Crystal	Space group	System	Theory	Remark	Result	experimental value
lanthanum lithium copper silicide La$_2$LiCuSi$_2$	P-6m2, no. 187	-	r2SCAN	-	ΔH$_f$ -0.6 eV/atom	-
CMo2	P-3m1	-	PBEsol	-	lowest optical phonon frequency at Γ (imaginary shown as negative) 198.4 cm-1	-
TiGeTe	P4/nmm, no. 129	on the lattice of HfGeTe	HSE06	-	calculated band gap E$_g$ 0.0 eV	-
Sr$_3$BAsO$_3$	P6$_3$/mmc, no. 194	-	r2SCAN	-	calculated band gap E$_g$ 2.5 eV	-
lead tantalum oxide Pb$_3$Ta$_2$O$_8$	R-3m, no. 166	on the lattice of Ba3Ta2O8	MACE-MPA-0 (machine-learned potential)	-	lowest optical phonon frequency at Γ (imaginary shown as negative) -52.68 cm-1	-
Pb$_3$ZnS$_2$Se$_2$	R3m, no. 160	-	PBEsol	without LO-TO splitting	highest-frequency Γ mode without LO–TO splitting 233 cm-1	-
scandium rhodium hydride ScRhH$_6$	R-3m, no. 166	-	PBEsol	-	bulk modulus K 94 GPa	-
PbSnSe2	P4/mmm	-0.8% biaxial strain in the (001) plane	PBEsol	without LO-TO splitting	highest-frequency Γ mode without LO–TO splitting 103 cm-1	-
Mg$_2$SiTe$_4$	I-42m, no. 121	-	r2SCAN+D4	doubtful	orientationally averaged effective hole mass (harmonic average) 0.938 m0	-
hexagonal diamond tin	P6$_3$/mmc, no. 194	-1.5% biaxial strain in the (0001) plane	WC	without LO-TO splitting	highest-frequency Γ mode without LO–TO splitting 198 cm-1	unstrained Sn (β-Sn, I41/amd): highest zone-centre phonon = 132.5 cm⁻¹ (Γ5 mode, neutron scattering)
Te$_2$O$_3$F$_2$	P-1, no. 2	+2% biaxial strain in the (001) plane, other dimensions held	HSE06+D3(BJ)	-	calculated band gap E$_g$ 4.8 eV	-
LaTaN$_2$Te	P4mm, no. 99	-	PET-OMat-S (machine-learned potential)	-	ΔH$_f$ -1.3 eV/atom	-
PdSe$_2$ (palladium diselenide)	Pbca, no. 61	+2% uniaxial strain along [100]	PBEsol	-	calculated band gap E$_g$ 0.0 eV	PdSe2 (orthorhombic, Pbca): band gap = 0.4 eV (polycrystal, thermal gap, p-type)
Pd-In compound Pd$_3$In	Pm-3m, no. 221	+1% uniaxial strain along [001]	PET-OMAD-S (machine-learned potential)	-	strain energy 0.263 meV/atom; σ (uniaxial, tension positive) 0.575 GPa	-
barium yttrium sulfide BaY$_2$S$_3$	P-3m1, no. 164	-	r2SCAN	doubtful	c-axis resistivity–mean free path product 25.64 10⁻¹⁶ Ω m²	-
CdNbNi2	P4/mmm	-	vdW-DF-C09	-	ΔH$_f$ -0.1 eV/atom	-